First-principles data

Task: estimate the HISS result for an In vacancy near the interface of HfO₂ on In-terminated InAs(001) (3.5 Å into the InAs from interface 2, the lower cation-terminated (001) face of InAs against HfO2, at a site bonded to 4 As) (remark: one site in one model; one charge is only metastable; the defect moves or rebonds away from this site; not converged with the cell's size; the same calculation in HSE06 missed its lab check).
Answer: Fermi level position above the InAs VBM where the stable charge state changes between +1 and -1 0.77 eV

Q: What does HSE06 give for an O vacancy with added F near the Al₂O₃/In-terminated InAs(001) interface (0.4 Å into the amorphous Al2O3 from interface 1, the upper cation-terminated (001) face of InAs against Al2O3) (remark: one site in one model; one charge is only metastable; includes a wider rearrangement of the stack; this method missed its lab check)?
A: The Fermi level position above the InAs VBM where the stable charge state changes between +1 and -1 is 1.31 eV.